Computed values

## SnGeSi2O8 (C2)
HSE06@PBE results
theoretical largest spacing between adjacent energy levels near the Fermi level: 5.343 eV
theoretical HOMO-LUMO gap: 5.343 eV

## Ge3Sn3N8 (Pm, monoclinic)
GGA-PBEsol results
volume: 14.4 A^3/atom

## PbSiCTe, ultrathin sheet
HSE06 hybrid DFT results
remark: doubtful
VBM depth below vacuum: 4.80 eV

## MoSi2-type FeAl2, Ga atom occupying an Al lattice site, 1 of 18 replaced
PET-OMat-S (machine-learned potential) results
energy of substitution: 0.48 eV

## InGaAlBSb4 (Cm), (010) surface, 8.5 Å film
GGA-PBE results
EA: 4.00 eV

## Cd2ZnTe3 (Pm, monoclinic)
DFT-LDA results
remark: doubtful: it includes the strain energy of another functional's geometry
ΔHf: -0.34 eV per atom

## NbW2CN2 (P-6m2, hexagonal)
GGA-PBEsol results
average DOS within approximately ±0.4 eV of the Fermi level: 0.272 states/eV per atom

## Ga2PAs (P3m1), neutral As interstitial, 36-atom cell
GGA-PBEsol results
maximum change in position of a host atom: 0.930 Å

## LiAsF6 (R-3)
HSE06@PBE results
theoretical largest spacing between adjacent energy levels near the Fermi level: 7.545 eV
theoretical HOMO-LUMO gap: 7.545 eV

## zinc-blende InSb (110) surface (F-43m, cubic), 11.7 Å thick film
GGA-PBE results
VBM depth below vacuum: 4.53 eV
lab value: ionisation energy = 4.77 eV (single crystal, (110) face, 300 K, p-type, 5e14 cm-3, photoelectric emission)

## Mg2GeZnO4 (P2/m, monoclinic)
GGA-PBE results
mean bond length at the Mg site for 6-fold coordination: 2.151 Å
mean bond length at the Ge site for 6-fold coordination: 2.311 Å

## γ-TiCu (P4/nmm), (101) surface, 11.1 Å film
GGA-PBEsol results
average DOS within approximately ±0.2 eV of the Fermi level: 0.909 states/eV per atom

## GaAlPSb (11-20) surface (R3m, rhombohedral), 4.1 Å thick film
GGA-PBEsol results
VBM depth below vacuum: 5.41 eV

## Al2InNP2 (Pm)
PBE0 results
theoretical bandgap: 1.67 eV

## VTaC2 (R-3m, rhombohedral)
DFT-LDA results
volume: 9.8 A^3/atom

## VCoSi (F-43m, cubic), Ti atom occupying a vanadium lattice site, with 25% titanium
GGA-PBE results
a-axis lattice constant: 5.454 Å
average distance from the impurity site to the 4 nearest atoms: 2.411 Å
change in cell volume per atom: 2.058 %